Computed values

| Formula | Symmetry | Theory | Result |
|---|---|---|---|
| C15H12N2O2 | P21 | r²SCAN+rVV10 | occupation n_2p per N atom 3.2; barycentre of the filled part of the N 2p band referenced to the valence band edge Ev -5.29 eV |
| Pd4In3Ga | P4/mmm | r2SCAN | theoretical bandgap 0.00 eV |
| BiCu2O2(AsO4) | Pnma | r2SCAN | bulk modulus K 79 GPa |
| Dy(NO3)3 | P21/c | r²SCAN+rVV10 | occupation n_5d per Dy atom 1.2; barycentre of the filled part of the Dy 5d band referenced to the valence band edge Ev -4.23 eV; occupation n_2p per N atom 1.8; barycentre of the filled part of the N 2p band referenced to the valence band edge Ev -7.56 eV; occupation n_2p per O atom 4.4; barycentre of the filled part of the O 2p band referenced to the valence band edge Ev -3.01 eV |
| Ba2Al7Sn | P-4m2 | r2SCAN | G 36.5 GPa; E 88.9 GPa; Poisson coefficient 0.22; calculated density 3.93 g/cm3; bulk modulus of elasticity 52.4 GPa; universal anisotropic index 0.54 |
| BaSrCaWO6 | P-1 | r2SCAN | theoretical smallest same-k valence-to-conduction gap with SOC 3.47 eV |
| V3Ir5 | Cmmm | r2SCAN | V–Ir nearest-neighbor distance 2.62 Å |
| RhPdZnIn | Pmmm | r2SCAN | spectral width of the hyperbolic regime 0.00 eV; average imaginary part of the interband relative permittivity (800–2500 nm) 31 |
| Y3MgZn8 | R3m | r2SCAN | ε″ (interband, 0.5 eV) 133; ε″ (interband, 0.75 eV) 72; ε″ (interband, 1 eV) 46; ε″ (interband, 1.25 eV) 36; ε″ (interband, 1.5 eV) 30; ε″ (interband, 2 eV) 20 |
| Rb3Mn2Cl9 | C2/c | r²SCAN+U+rVV10 | energy above hull (E_hull) 28 meV atom⁻¹; calculated density 3.10 g/cm3 |
| AgCrO2F2 | P21/m | r²SCAN+U | separation of the two highest valence bands in the VBM spin channel 0.00 eV |
| TiCuGeSi | P4/nmm | r2SCAN | occupation n_4p per Ge atom 3.1; occupied Ge 4p band center relative to the Fermi level -3.42 eV; occupation n_3p per Si atom 2.8; occupied Si 3p band center relative to the Fermi level -3.91 eV |